Crystal & Symmetry & Case & Method & Remark & Result \\
\hline
CrRh$_3$Pt$_2$ & Cm & - & PBEsol & - & DOS within ~0.4 eV of E$_F$ 1.308 states/eV per atom \\
ZrTa$_2$AlC$_4$ & P1 & - & MACE-MPA-0 (machine-learned potential) & - & polycrystalline shear modulus in the Voigt-Reuss-Hill approximation 157.0 GPa; Young's modulus E in the Hill approximation 397.4 GPa; highest Gamma-point phonon wavenumber of the calculated cell 715.4 cm⁻¹; ν$_H$ 0.266; longitudinal wave speed c$_L$ in a polycrystal 7.161 km s⁻¹; polycrystalline transverse sound velocity 4.046 km s⁻¹ \\
MgAuBiTe$_3$ & P2$_1$/m & - & SevenNet-0 (machine-learned potential) & - & minimum optical phonon frequency ω$_{min}$ at the Γ point (imaginary modes negative) 19.89 cm⁻¹ \\
TiNbRu6 & P4/mmm & neutral Ru-on-Nb antisite, 32-atom cell & PBEsol & - & DOS within ~0.4 eV of E$_F$ 1.149 states/eV per atom \\
Sc$_2$HfPd$_3$Ge$_3$(0 1 0) slab & Amm2 & film thickness 5.8 Å & PET-OMat-S (machine-learned potential) & - & surface energy σ 1.5 J m⁻² \\
Ti$_2$VSn$_2$S$_{10}$ & C2/m & isolated sheet, 2 ML & r2SCAN & - & magnetic moment 0.1 Bohr magnetons per atom \\
La$_2$IrPt$_3$Ga$_4$ & P-4m2 & neutral gallium interstitial, 30 atoms per supercell, pure elements as reference & PET-OMAD-S (machine-learned potential) & - & formation enthalpy 1.5 eV \\
NaZnSO$_4$F & C2/c & nitrogen incorporated on the oxygen sublattice (site 2 of 2), site fraction 1/16 & HSE06 & - & a-axis lattice constant 6.739 Å; b lattice parameter 8.682 Å; c-axis length 7.154 Å; average distance from the dopant atom to the nearest neighboring atom 1.570 Å; change in average atomic volume 0.944 % \\
Sn3Si6C & Imm2 & - & optB88-vdW & doubtful: it includes the strain energy of another functional's geometry & formation energy from the elements 0.4 eV atom⁻¹ \\
NiAu2Zn & P4/mmm & neutral Zn vacancy, 32-atom cell, from the pure elements & HSE06 & doubtful: it includes the strain energy of another functional's geometry & formation enthalpy 1.5 eV \\
AgZnCdGaTe$_4$ & Pm & - & vdW-DF2 & - & formation energy from the elements -0.3 eV atom⁻¹ \\
GaAlSeS & P-3m1 & - & r2SCAN+D3(BJ) & - & hole effective mass (harmonic mean over directions) 0.498 m_e \\
Y$_2$Sc$_3$AlN$_6$ & Pm & neutral vacant nitrogen site (site 5 of 6), periodic cell with 24 atoms & LDA & - & calculated largest gap near E$_F$ 0.242 eV; calculated ε(lowest unoccupied) − ε(highest occupied) 0.000 eV \\
La$_2$PdCu$_3$Sn$_4$ & C222 & aluminum incorporated on the tin sublattice (site 2 of 3), site fraction 1/12 & HSE06 & doubtful: it includes the strain energy of another functional's geometry & substitution energy E$_{sub}$ 0.0 eV \\
IrCoNi$_2$Al$_4$ & I4mm & - & vdW-DF-cx & doubtful: it includes the strain energy of another functional's geometry & formation energy from the elements -0.7 eV atom⁻¹ \\
Mg$_2$Si(3 1 1) slab & Fm-3m & film thickness 11.4 Å & r2SCAN & - & mean nearest-neighbour distance 2.595 Å; film thickness (nucleus to nucleus) 9.986 Å; smallest interatomic separation 2.452 Å \\
FeCo3 & I4/mmm & - & LDA & - & DOS within ~0.4 eV of E$_F$ 1.518 states/eV per atom; spin polarisation near the Fermi level -9.86 %; max. atomic spin moment m$_s$ 2.339 Bohr magnetons \\
VNbO4 & P-421m & - & r2SCAN & - & magnetic moment 0.3 Bohr magnetons per atom \\
ScRh6As4 & P-6m2 & neutral Rh vacancy (11-fold site), 33-atom cell, from the pure elements & HSE06 & doubtful: it includes the strain energy of another functional's geometry & formation enthalpy 1.3 eV \\
Co$_3$PdNi$_6$(0 1 0) slab & P2$_1$/m & film thickness 7.0 Å & PBEsol & - & surface energy σ 2.6 J m⁻² \\
RbKBi$_2$O$_4$ & C2 & - & r2SCAN & - & electron effective mass 0.71 m_e \\
CoPdNi & C2/m & - & PBEsol & - & longitudinal wave speed c$_L$ in a polycrystal 5.750 km s⁻¹; polycrystalline transverse sound velocity 3.017 km s⁻¹; Debye temperature from elastic wave velocities 439.3 K \\
Co$_3$PdNi$_2$ & P4/mmm & - & PBEsol & - & formation energy from the elements 0.1 eV atom⁻¹ \\
ZrNbO4 & C2/m & neutral Zr-on-Nb antisite, 36-atom cell & r2SCAN & - & calculated largest gap near E$_F$ 2.764 eV; calculated ε(lowest unoccupied) − ε(highest occupied) 0.000 eV \\